Calculated properties

Formula, Space group, Theory, Mean atomic volume [Å3/atom]
SnGe, P3m1, PBEsol, 28.6